First-principles data

DFT-PBEsol run on triclinic CuWO₄, (100) surface, film thickness 9.3 Å (remark: not the ground state) finished: density of states within about 0.2 eV of the Fermi level = 0.408 states/eV per atom, spin polarisation near the Fermi level = -3.10 %, largest spin moment on one atom = 0.311 μB
DFT-r2SCAN run on hexagonal La₆CoZn₂ [P6̄2m], neutral interstitial Co, 27-atom host supercell, chemical potentials taken from the elemental phases finished: defect formation energy = 0.22 eV
DFT (LDA) run on cubic Ca₂Ta₂O₇ [Fd3̄m], substitutional P impurity at the O site (next to 2 Ta), 1-in-28 replacement finished: net spin moment of the cell = 0.999 μB, largest spin moment on one atom = 0.278 μB
r2SCAN-L run on ZrSn4S2Se8 [Cm], sheet, 1 layer (remark: doubtful: it includes the strain energy of another functional's geometry) finished: energy of formation = -0.60 eV per atom
DFT-PBEsol run on monoclinic Ti₆N₅ [C2/m], (110) surface, film thickness 4.3 Å finished: surface energy = 2.76 J/m²
vdW-DF-cx run on TiZrTaSe6 [R3] (remark: doubtful: it includes the strain energy of another functional's geometry) finished: energy of formation = -1.13 eV per atom
GLLB-SC run on trigonal ZrSn₂S₆ [P3̄1m], 2D slab, 1 ML finished: mean electron mass = 0.41 electron masses
DFT-HSE06 run on trigonal CaCuAs [P31m], neutral antisite Cu on the As sublattice (next to 3 Ca and 6 Cu), 27-atom host supercell, chemical potentials taken from the elemental phases (remark: doubtful: it includes the strain energy of another functional's geometry) finished: defect formation energy = 2.73 eV
r2SCAN+rVV10 run on tetragonal Nb₅Fe₄Si₄ [I4/m], neutral antisite Fe on the Si sublattice, 26-atom host supercell, chemical potentials taken from the elemental phases (remark: doubtful: the cells may be in different spin or electronic states, so their differences needn't come from the stated change) finished: defect formation energy = 1.38 eV
HSE03 run on 1T-VSe₂, substitutional Pb impurity at the vanadium site, 25% Pb-doped finished: net spin moment of the cell = 3.483 μB, largest spin moment on one atom = 1.758 μB
PBEsol+DMFT run on Fe2NiPt4In [Fmmm] finished: largest lasting moment of a d shell in the paramagnet = 2.773 μB, largest instantaneous moment of a d shell = 2.945 μB
DFT-PBEsol run on orthorhombic Zr₅FePt₂ [Pbam] finished: density of states within about 0.4 eV of the Fermi level = 1.001 states/eV per atom
HSE12s run on monoclinic Ag₂CuIn₄ [C2/m], (110) surface, film thickness 12.2 Å (remark: doubtful: it includes the strain energy of another functional's geometry) finished: surface energy = 0.75 J/m²
DFT-PBEsol run on monoclinic MnSe₂O₅ [C2/c], neutral Mn vacancy, 32-atom host supercell, chemical potentials taken from the elemental phases (remark: doubtful: two programs disagree under PBEsol) finished: defect formation energy = 1.78 eV
DFT (LDA) run on trigonal Ge₂Bi₂S₅ [P3̄m1], 2D slab, thickness of 2 layers finished: ionization potential = 5.92 eV
DFT-HSE06 run on rhombohedral InGa₂B₂P₅ [R3m], (112̄0) surface, film thickness 5.4 Å (remark: doubtful: the cells may differ in a second way, such as a distortion that only some of them made, so their differences needn't come from the stated change) finished: electron affinity = 4.20 eV
DFT (LDA) run on Sc5ZrRh4 [P4/mmm], (110) surface, 4.5 Å film (remark: doubtful: it includes the strain energy of another functional's geometry) finished: surface energy = 1.75 J/m²
WC run on orthorhombic PtSiS [Pca2₁] finished: computed band gap = 1.22 eV
rev-vdW-DF2 run on hexagonal TiNbGaC [P6₃mc], substitutional Al impurity at the Ga site, 12.5% Al-doped finished: density of states within about 0.4 eV of the Fermi level = 0.342 states/eV per atom
DFT-HSE06 run on tetragonal Cs₂CuAuCl₆ [I4/mmm] finished: onset of strong absorption (10 per μm) = 1.510 eV, refractive index at 589 nm = 1.299, refractive index at 193 nm = 1.611, extinction coefficient at 193 nm = 0.279
DFT (LDA) run on orthorhombic ZrSnSe₄ [Imm2], 2D slab, 1 ML finished: cleavage energy = 0.25 J/m²
HSEsol run on TiS₂, 2D slab finished: computed widest gap near the Fermi level = 0.644 eV, computed gap between filled and empty levels = 0.644 eV
r2SCAN+SOC run on tetragonal CaRhN [P4₂/mmc], neutral Rh vacancy, cell size N_atoms = 24 finished: density of states within about 0.4 eV of the Fermi level = 0.478 states/eV per atom
PBEsol+U run on M-type YTaO₄, substitutional Mn impurity at the Ta site, 1-in-4 replacement finished: net spin moment of the cell = 2 μB, largest spin moment on one atom = 2.014 μB